With r²SCAN-L, we obtain for RhSi (space group P2₁/c) a formation energy of -0.7 eV/atom. In experiments on RhSi (P213), the formation enthalpy is -122.17 kJ/mol, or -0.63312 eV/atom.

With B3LYP, we obtain for KV2O4(IO3)3 (space group Ima2) a calculated least direct gap of 3.35 eV.